First-principles data

chromium arsenide Cr2As (space group P-62m) by r2SCAN -> reflection dip wavelength λ_dip 490 nm, reflectivity at the dip 42 %
Y4SbTe7 (space group P-4m2) by r²SCAN+rVV10 -> reflection dip wavelength λ_dip 600 nm, reflectivity at the dip 27 %
intermetallic VMnIrGa (space group I-4m2) by r2SCAN -> reflection dip wavelength λ_dip 620 nm, reflectivity at the dip 52 %
lanthanum silver silicide LaAgSi2 (space group Cmcm) by r2SCAN -> reflection dip wavelength λ_dip 530 nm, reflectivity at the dip 47 %
intermetallic Hf5Ru4Cu (space group P4/mmm) by r2SCAN -> reflection dip wavelength λ_dip 420 nm, reflectivity at the dip 42 %
intermetallic BaAg3Cd2 (space group P6/mmm) by r2SCAN -> reflection dip wavelength λ_dip 550 nm, reflectivity at the dip 63 %
SrPd2Al8 (space group C2/m) by r2SCAN -> reflection dip wavelength λ_dip 540 nm, reflectivity at the dip 56 %
strontium copper nickel nitride Sr2CuNiN2 (space group Pmmm) by r2SCAN -> reflection dip wavelength λ_dip 420 nm, reflectivity at the dip 24 %
AlGe (space group Cm) by r2SCAN -> reflection dip wavelength λ_dip 580 nm, reflectivity at the dip 47 %
intermetallic ScPd2Au (space group Pmmn) by r2SCAN -> reflection dip wavelength λ_dip 680 nm, reflectivity at the dip 46 %
Cu2NiTe3 (space group P21/m) by r²SCAN+rVV10 -> reflection dip wavelength λ_dip 400 nm, reflectivity at the dip 26 %
intermetallic CrRhIr (space group I4mm) by r2SCAN -> reflection dip wavelength λ_dip 440 nm, reflectivity at the dip 65 %